DFT results

Q: What does HSE give for LaRhPd2Al4 [R-3m]?
A: The density of electronic states g(E) within roughly 0.4 eV on either side of the Fermi level is 0.385 states/eV per atom.